Simulation summary

RPBE//rev-vdW-DF2 run on the reaction Al(CH3CH(CH2)CH3)(EtCp)* → Al(CH3CH(CH2)CH3)* + (EtCp)* on Al-terminated RuAl(100) (remark: this method puts whole depositions too far uphill) finished: reaction energy (each species adsorbed separately) = 0.03 eV
r²SCAN+rVV10//rev-vdW-DF2 run on surface reaction Hf(NH)Br₂_ads → Hf(NH)Br_ads + Br_ads on HfN(100), Hf/N termination (remark: this method puts whole depositions too far uphill; the program warned about an electronic state) finished: reaction energy (each species adsorbed separately) = -0.16 eV
HSE06-D3(BJ)//r²SCAN+rVV10 with a CCSD(T) cluster correction run on Si(110) slab with the remaining surface sites capped by H atoms, reaction SiH2CH3* + H* → SiH2* + CH4(g) (elimination from an adsorbed fragment; the group's CH3 leaves with the other site's H) at two bonded surface atoms (Si-SiH2CH3 and Si-H), A_cell = 1.25 nm² (remark: not checked against measurements; the path's product lies well above the lowest) finished: reaction energy (to the adsorbed products, before desorption) = 2.53 eV
rev-vdW-DF2//r²SCAN+rVV10 run on pristine Ru(0001), reaction RuCpEt(CO)2 → Ru(C5H5)Et(CO)* + CO* (RuCpEt(CO)2 = dicarbonyl(cyclopentadienyl)(ethyl)ruthenium), in-plane cell area 1.01 nm² (remark: not checked against measurements) finished: reaction energy (from the separated reactants to the adsorbed products, with the surface annealed) = -3.34 eV
RPBE//rev-vdW-DF2 run on SiH₂I(ads) → SiHI(ads) + H(ads) on the Cu(111) surface (remark: not checked against measurements) finished: reaction energy (each species adsorbed separately) = 0.19 eV
HSE06-D3(BJ)//r²SCAN+rVV10 run on methylated amorphous SiO₂ with 2.8 Si-CH₃/nm² and 1.4 OH/nm² (model of SiOCH), reaction [C2H3O2]* + Ru(dmpd)2 → dmpd* + [C2H3O2]Ru(dmpd) (Ru(dmpd)2 = bis(2,4-dimethylpentadienyl)ruthenium) at a full inhibitor layer of acetic acid (bound by AcOH + OH* → C2H3O2* + H2O; 0.7 per nm²), in-plane cell area 1.45 nm² (remark: not checked against measurements; one patch of a glass that a learned potential made; the slab may have a lower form) finished: reaction energy (from the separated reactants to the separated products) = 1.50 eV
RPBE//rev-vdW-DF2 run on surface reaction ScCl₃_ads → ScCl₂_ads + Cl_ads on Al₃Sc(111), Al/Sc termination (remark: this method puts whole depositions too far uphill) finished: reaction energy (each species adsorbed separately) = 0.68 eV
HSE06-D3(BJ)//r²SCAN+rVV10 run on amorphous HfO2 with 6.7 OH per nm², reaction O-H* + Hf(NMe2)4 → O-Hf(NMe2)3* + HNMe2 (Hf(NMe2)4 = tetrakis(dimethylamido)hafnium) at a full inhibitor layer of hexanethiol (bound by HexSH + OH* → C6H13S* + H2O; 4.2 per nm²), less one molecule per cell,, 1.19 nm² cell (remark: not checked against measurements; one patch of a glass that a learned potential made; the separated products may be too high) finished: reaction energy (from the separated reactants to the separated products) = -0.07 eV
ωB97M-V//r²SCAN+rVV10 run on a-Al₂O₃ with a surface OH coverage of 7.2 per nm², reaction AsH3 → AsH2* + H*, in-plane cell area 1.11 nm² (remark: not checked against measurements; one patch of a glass that a learned potential made; the slab has a lower form) finished: reaction energy (from the separated reactants to the adsorbed products) = 1.34 eV
optB88-vdW//rev-vdW-DF2 run on decomposition of surface-bound Al(CH₃)₂BrCl to surface-bound Al(CH₃)BrCl and CH₃ on aluminum-terminated Al₃Ti(110) (remark: this method puts whole depositions too far uphill) finished: reaction energy (each species adsorbed separately) = -0.22 eV
rev-vdW-DF2//r²SCAN+rVV10 run on hydroxylated m-ZrO₂(-111) with 4.5 bridging OH/nm², reaction [C4H11O3P]* + Ru(tmm)(CO)3 → [C4H11O3P]Ru(tmm)(CO)2* + CO (Ru(tmm)(CO)3 = tricarbonyl(trimethylenemethane)ruthenium) at a full inhibitor layer of butylphosphonic acid (bound by BuPO3H2 + OH* → PC4H10O3* + H2O; 4.5 per nm²), less one molecule per cell,, in-plane cell area 1.33 nm² (remark: not checked against measurements; the reference layer relaxed to a lower form) finished: reaction energy (from the separated reactants to the adsorbed products) = 1.60 eV, reaction energy (from the separated reactants to the separated products) = 1.82 eV
r²SCAN+rVV10//rev-vdW-DF2 run on CCHCHCHCO(ads) → CCHCHCHC(ads) + O(ads) on the Ni(111) surface (remark: not checked against measurements) finished: reaction energy (each species adsorbed separately) = -0.62 eV